First-principles data

Crystal; Case; Functional; Remark; Result
α-cristobalite SiO2(101) at a hydroxyl coverage of 4.9 nm⁻² (one OH per silanol Si); reaction O-H* + SiH3(NiPr2) → O-SiH2(NiPr2)* + H2 (first ligand exchange), simulation cell of area 1.63 nm²; rev-vdW-DF2//r2SCAN+rVV10; not checked against measurements; "E(pre-reaction complex) − E(surface) − E(gas-phase reactant) -0.80 eV; reaction energy after byproduct desorption, relative to the separated reactants -1.43 eV; reaction energy at the best site found, after byproduct desorption and relative to the separated reactants -1.52 eV; ΔE (separated reactants → adsorbed products, before desorption) -1.52 eV; desorption energy of the gaseous byproduct 0.08 eV"
Si(111), with one H on each top Si atom; reaction Si-H* + BCl3 → Si-BCl2* + HCl (ligand exchange on a hydrogen-ended surface), 1.15 nm² cell; HSE06-D3(BJ)//r2SCAN+rVV10 with a CCSD(T) cluster correction; not checked against measurements; "E(pre-reaction complex) − E(surface) − E(gas-phase reactant) -0.31 eV; reaction energy after byproduct desorption, relative to the separated reactants 0.52 eV; ΔE (separated reactants → adsorbed products, before desorption) 0.35 eV; desorption energy of the gaseous byproduct 0.17 eV"